First-principles data

RPBE predicts that the (0001) surface of TiNb2S6 (P-3m1) has an adsorption energy of CO by RPBE of -0.01 eV, an adsorption energy of COOH by RPBE of -0.05 eV and an adsorption energy of CO less that of COOH by RPBE of 0.04 eV.
RPBE gives a (001) slab of AgLa2Pd5S8 (#47) (remark: relaxed again to a volume 8% larger than its try's) an adsorption energy of CO by RPBE of -0.25 eV.
RPBE gives the (001) surface of Sc2ZrMoN4 (Pmmn) an adsorption energy of CO by RPBE of -1.54 eV.
RPBE predicts that a (0001) slab of BiSnTe3 (#160) has an adsorption energy of CO by RPBE of -0.01 eV, an adsorption energy of COOH by RPBE of 0.52 eV and an adsorption energy of CO less that of COOH by RPBE of -0.53 eV.
RPBE gives the (001) surface of Ti2Rh3Ga (C2/m) an adsorption energy of CO by RPBE of -0.97 eV.
RPBE predicts that a (111) slab of Bi2Pd3S2 (#199) has an adsorption energy of CO by RPBE of -1.18 eV.
RPBE gives a (112) slab of Ga4PaPdSn (#123) an adsorption energy of CO by RPBE of -0.86 eV.
RPBE predicts that Cu21IrMg14Rh6 (#148) (remark: −1.76 eV on another face) has an adsorption energy of CO by RPBE of -2.41 eV.
RPBE gives the (100) surface of Rh2InPb (Fm-3m) an adsorption energy of CO by RPBE of -1.14 eV.
RPBE predicts that a (0001) slab of CaSi8Te24Y7 (#149) has an adsorption energy of CO by RPBE of -0.01 eV.
RPBE gives a (0001) slab of Nb4S8Y (#194) an adsorption energy of CO by RPBE of -0.58 eV.
RPBE gives the (100) surface of RhIn2 (P4/mmm) an adsorption energy of CO by RPBE of -0.95 eV.